Simulation summary

RuPt2Ag (P4/mmm) was studied in HSE06, where its density of states within about 0.2 eV of the Fermi level equals 0.712 states/eV per atom and its mean Fermi velocity equals 4.655 10⁵ m/s.

Within optB88-vdW, Sr3GaO (Pm-3m, no. 221) is found to have a volume of 26.8 Å³/atom.

Within HSE06, AgCuZnSiTe3Se (P1, no. 1) is found to have a formation energy of -0.34 eV/atom.

Within AM05, Sr2Au (Cmce, no. 64) (in the Ba2Au lattice) (remark: doubtful: it relaxed to a cell whose proportions differ from the given one's by over 8%) is found to have a density of states within about 0.2 eV of the Fermi level of 0.684 states/eV per atom.

Within SevenNet-0 (machine-learned potential), Cr2AlB (P63/mmc, no. 194) (remark: doubtful: it relaxed to a cell whose proportions differ from the given one's by over 8%) is found to have a volume of 10.9 Å³/atom.

Within r²SCAN, Nb2TaC3 (Immm, no. 71) is found to have a density of 9.948 g/cm³, a mean distance to the nearest neighbour of 2.227 Å, a lattice constant a of 3.166 Å, a lattice constant b of 4.468 Å, a lattice constant c of 9.505 Å and a mean distance from the Ta site to its 6 nearest neighbours of 2.225 Å.

Within r²SCAN, Sc2TeSe (P-6m2, no. 187) (+3% uniaxial strain parallel to [0001]) is found to have a resistivity from phonons at 300 K (in the basal plane) of 58.73 μΩ cm, a resistivity from phonons at 300 K (along c) of 46.45 μΩ cm, an electron-phonon coupling constant λ of 0.346 and an electrons' mean free path at 300 K of 4.223 nm.

Within vdW-DF3-opt1, CaScAu2Ga2 (P-3m1, no. 164) (4 GPa) is found to have a volume of 18.7 Å³/atom.

Within HISS, Ga5P3Sb2 (R3m, no. 160) (-0.8% uniaxial strain parallel to [11-20]) is found to have a calculated band gap of 0.77 eV.

Within r²SCAN, CsAgMgTe2 (I-4m2, no. 119) (-1.5% uniaxial strain parallel to [100]) is found to have an energy relative to the unstrained cell of 1.071 meV/atom and a uniaxial stress, positive in tension of -0.673 GPa.

Within PET-OMAD-S (machine-learned potential), Ca3MgSe4 (Pm-3m, no. 221) is found to have a transverse speed of sound in a polycrystal of 2.942 km/s and an elastic Debye temperature of 336.0 K.

Within HSE06, Ga7AlN5As3 (P3m1, no. 156) is found to have a calculated band gap of 0.00 eV.

Within r²SCAN, Hf4TaNbC6 (C2/m) is found to have a mean distance from the Ta site to its 6 nearest neighbours of 2.252 Å.

Within HSE06, scheelite lutetium orthoniobate (+1% biaxial strain parallel to (001), zero out-of-plane strain) is found to have a calculated smallest direct gap of 5.420 eV.

SnBr2 (C2/m) (at 8 GPa) was studied in r²SCAN+rVV10, where its volume equals 25.5 Å³/atom.

CaYB4 (P6/mmm) was studied in revTPSS, where its density of states within about 0.2 eV of the Fermi level equals 0.259 states/eV per atom.